Computed values

According to r2SCAN+rVV10, aluminum replacing hafnium paired with a vacancy of oxygen at the 180-degree domain wall on (100) in polar orthorhombic (Pca21) Hf0.5Zr0.5O2 (with the tetragonal pattern reversed and the polar layers in register, cations ordered in planes that alternate along c, charge +1, defect at (0, 0, 0) and (0.25, -0.25, 0.25) of the non-polar parent's cell, 3-fold O site, one defect per 51 Å² of wall, wall moving with oxygen crossing the cation plane) (remark: not checked against measurements) has a barrier for the same area of wall without the defect of 0.112 eV. At the LDA on r2SCAN+rVV10 geometries level, titanium substituted on the hafnium site at the 180° domain wall on (100) in ferroelectric Pca2_1 HfO2 (with the tetragonal pattern kept and the polar layers in register, charge 0, defect at (0, 0, 0) of the non-polar parent's cell, one defect per 51 Å² of wall, wall moving with oxygen staying in its cation tetrahedron) (remark: not checked against measurements; depends on the cell's width) shows a barrier for the same area of wall without the defect of 0.316 eV. According to r2SCAN+rVV10, La in place of Hf paired with a vacancy of O at the 180° domain wall on (100) in polar orthorhombic (Pca21) HfO2 (with the tetragonal pattern kept and the polar layers in register, charge +1, defect at (0, 0, 0) and (0.25, -0.25, -0.25) of the non-polar parent's cell, 3-fold O site, one defect per 51 Å² of wall, wall moving with oxygen staying in its cation tetrahedron) (remark: not checked against measurements; depends on the cell's width) has a barrier for the same area of wall without the defect of 0.308 eV. According to HSE06 on r2SCAN+rVV10 geometries, yttrium replacing hafnium paired with a vacancy of oxygen at the 180-degree domain wall on (010) in polar orthorhombic (Pca21) Hf0.5Zr0.5O2 (with the tetragonal pattern kept and the polar layers in register, cations ordered in planes that alternate along c, charge +1, defect at (0, 0, 0) and (0.25, -0.25, -0.25) of the non-polar parent's cell, 3-fold O site, one defect per 53 Å² of wall, wall moving with oxygen staying in its cation tetrahedron) (remark: not checked against measurements) has a barrier for the same area of wall without the defect of 0.145 eV. According to LDA on r2SCAN+rVV10 geometries, yttrium replacing zirconium paired with a vacancy of oxygen at the 180-degree domain wall on (100) in polar orthorhombic (Pca21) ZrO2 (with the tetragonal pattern reversed and the polar layers in register, charge +1, defect at (0, 0, 0) and (-0.25, -0.25, 0.25) of the non-polar parent's cell, 3-fold O site, one defect per 51 Å² of wall, wall moving with oxygen crossing the cation plane) (remark: not checked against measurements) has a barrier for the same area of wall without the defect of 0.103 eV. At the HSE06 on r2SCAN+rVV10 geometries level, Sc in place of Al paired with O in place of N at the 180° domain wall on (10-10) in wurtzite AlN (the zigzag inversion boundary IDB*, charge +1, defect at (0.333, 0.667, 0) and (0.667, 0.333, 0) of the non-polar parent's cell, one defect per 93 Å² of wall, wall moving held flat) (remark: not checked against measurements) shows a barrier for the same area of wall without the defect of 3.071 eV. According to LDA on r2SCAN+rVV10 geometries, Hf in place of Nb at the 180° domain wall on (11-20) in R3c LiNbO3 (the Y wall, charge -1, defect at (0.5, 0.5, 0.5) of the non-polar parent's rhombohedral cell, one defect per 82 Å² of wall) (remark: not checked against measurements) has a barrier for the same area of wall without the defect of 0.141 eV. According to r2SCAN+rVV10, V_O at the 180° domain wall parallel to (010) in the polar orthorhombic Pca2₁ phase of HfO2 (with the tetragonal pattern kept and the polar layers in register, charge +2, defect at (0.25, 0.75, 0.25) of the non-polar parent's cell, 3-fold O site, one defect per 106 Å² of wall, wall moving with oxygen staying in its cation tetrahedron) (remark: not checked against measurements) has a barrier for the same area of wall without the defect of 0.523 eV. According to LDA on r2SCAN+rVV10 geometries, yttrium replacing hafnium paired with a vacancy of oxygen at the 180-degree domain wall on (010) in polar orthorhombic (Pca21) HfO2 (with the tetragonal pattern kept and the polar layers in register, charge +1, defect at (0, 0, 0) and (-0.25, -0.25, 0.25) of the non-polar parent's cell, 3-fold O site, one defect per 53 Å² of wall, wall moving with oxygen staying in its cation tetrahedron) (remark: not checked against measurements) has a barrier for the same area of wall without the defect of 0.191 eV. According to r2SCAN+rVV10, nitrogen substituted on the oxygen site at the 180° domain wall on (010) in ferroelectric Pca2_1 HfO2 (with the tetragonal pattern kept and the polar layers in register, charge -1, defect at (0.25, 0.75, 0.25) of the non-polar parent's cell, 3-fold O site, one defect per 53 Å² of wall, wall moving with oxygen staying in its cation tetrahedron) (remark: not checked against measurements) has a barrier for the same area of wall without the defect of 0.264 eV. According to HSE06 on r2SCAN+rVV10 geometries, H in place of O at the 180° domain wall on (100) in polar orthorhombic (Pca21) HfO2 (with the tetragonal pattern reversed and the polar layers in register, charge +1, defect at (0.25, 0.75, 0.25) of the non-polar parent's cell, 3-fold O site, one defect per 51 Å² of wall, wall moving with oxygen crossing the cation plane) (remark: not checked against measurements) has a barrier for the same area of wall without the defect of 0.097 eV. At the LDA on r2SCAN+rVV10 geometries level, a vacancy of N at the 180° domain wall on (21-30) in wurtzite AlN (an IDB* with a kink every 2½ cells, whose step moves those kinks, charge +1, one defect per 123 Å² of wall) (remark: not checked against measurements) shows a barrier for the same area of wall without the defect of 1.448 eV. According to r2SCAN+rVV10, Al_Hf at the head-to-tail 90° (011) DW in o-HfO2 (Pca21) (a twin that exchanges b and c, by the operation (a,c,b), charge -1, defect at (0, 0, 0) of the non-polar parent's cell, one defect per 74 Å² of wall, wall moving with oxygen staying in its cation tetrahedron) (remark: not checked against measurements) has a barrier for the same area of wall without the defect of 0.069 eV. According to PBEsol on r2SCAN+rVV10 geometries, V_Al–O_N at the 180° (11-20) DW in w-AlN (the armchair inversion boundary, charge -2, defect at (0.333, 0.667, 0) and (-0.333, 0.333, 0) of the non-polar parent's cell, one defect per 107 Å² of wall, wall moving held flat) (remark: not checked against measurements) has a barrier for the same area of wall without the defect of 1.873 eV. According to LDA on r2SCAN+rVV10 geometries, tungsten substituted on the hafnium site at the 180° domain wall on (010) in ferroelectric Pca2_1 Hf0.5Zr0.5O2 (with the tetragonal pattern reversed and the polar layers in register, which is locally Pbca, cations ordered in planes that alternate along c, charge +2, defect at (0, 0, 0) of the non-polar parent's cell, one defect per 53 Å² of wall, wall moving with oxygen crossing the cation plane) (remark: not checked against measurements) has a barrier for the same area of wall without the defect of 0.766 eV. According to PBEsol on r2SCAN+rVV10 geometries, lanthanum replacing hafnium paired with a vacancy of oxygen at the 180-degree domain wall on (010) in polar orthorhombic (Pca21) Hf0.5Zr0.5O2 (with the tetragonal pattern reversed and the polar layers in register, which is locally Pbca, cations ordered in planes that alternate along c, charge +1, defect at (0, 0, 0) and (0.25, -0.25, 0.25) of the non-polar parent's cell, 3-fold O site, one defect per 53 Å² of wall, wall moving with oxygen crossing the cation plane) (remark: not checked against measurements) has a barrier for the same area of wall without the defect of 0.729 eV. At the r2SCAN on r2SCAN+rVV10 geometries level, gadolinium substituted on the hafnium site at the 180° domain wall on (010) in ferroelectric Pca2_1 HfO2 (with the tetragonal pattern reversed and the polar layers in register, which is locally Pbca, charge -1, defect at (0, 0, 0) of the non-polar parent's cell, one defect per 53 Å² of wall, wall moving with oxygen staying in its cation tetrahedron) (remark: not checked against measurements) shows a barrier for the same area of wall without the defect of 2.063 eV. At the HSE06 on r2SCAN+rVV10 geometries level, Ta in place of Hf paired with N in place of O at the 180° domain wall on (010) in polar orthorhombic (Pca21) Hf0.5Zr0.5O2 (with the tetragonal pattern kept and the polar layers in register, cations ordered in planes that alternate along c, charge 0, defect at (0, 0, 0) and (0.25, -0.25, 0.25) of the non-polar parent's cell, 3-fold O site, one defect per 53 Å² of wall, wall moving with oxygen staying in its cation tetrahedron) (remark: not checked against measurements) shows a barrier for the same area of wall without the defect of 0.145 eV. At the r2SCAN+rVV10 level, Hf in place of Al at the 180° domain wall on (10-10) in wurtzite AlN (the zigzag inversion boundary IDB*, at -2% biaxial strain across the polar axis, charge +1, one defect per 92 Å² of wall, wall moving held flat) (remark: not checked against measurements) shows a barrier for the same area of wall without the defect of 3.814 eV. At the PBEsol on r2SCAN+rVV10 geometries level, Zr_Nb at the 180° (11-20) DW in R3c-LiNbO3 (the Y wall, charge -1, defect at (0, 0, 0) of the non-polar parent's rhombohedral cell, one defect per 82 Å² of wall) (remark: not checked against measurements) shows a barrier for the same area of wall without the defect of 0.172 eV. At the r2SCAN+rVV10 level, tungsten substituted on the hafnium site at the 180° domain wall on (010) in ferroelectric Pca2_1 HfO2 (with the tetragonal pattern reversed and the polar layers in register, which is locally Pbca, charge +2, defect at (0, 0, 0) of the non-polar parent's cell, one defect per 106 Å² of wall, wall moving with oxygen crossing the cation plane) (remark: not checked against measurements) shows a barrier for the same area of wall without the defect of 1.570 eV.